First-principles data

Compound & System & Functional & Remark & Result \\
\hline
otherwise H-covered Si0.5Ge0.5(001)-2×1, strained to the lattice of Si (−2.0%) & reaction SiHCl3(g) → SiHCl2* + Cl* (dissociative adsorption; SiHCl2 goes to the Ge atom and Cl to the Si atom) at the two atoms of one dimer (bare Si and bare Ge), 2.36 nm² cell & r2SCAN+rVV10 & one random arrangement of the alloy & d(Si–Ge) at the TS (bond formed) 2.97 Å; d(Cl–Si) at the TS (bond formed) 2.37 Å; TS bond length of the Si–Cl bond that is cleaved 2.19 Å; lower bound on the size of the imaginary frequency along the reaction coordinate at the TS 86 cm-1 \\
otherwise H-passivated Ge(001)-2×1 surface & reaction Si3H8(g) → Si2H5* + SiH3* (dissociative adsorption) at the two atoms of one dimer (bare Ge and bare Ge), 2.56 nm² simulation cell & r2SCAN+rVV10 & - & distance between Si and Ge at the transition state, the shorter of two bonds the reaction forms 2.81 Å; distance between Si and Ge at the transition state, the longer of two bonds the reaction forms 3.38 Å; transition-state interatomic distance of the Si–Si bond broken in the reaction 2.50 Å; lower bound on the size of the imaginary frequency along the reaction coordinate at the TS 95 cm-1 \\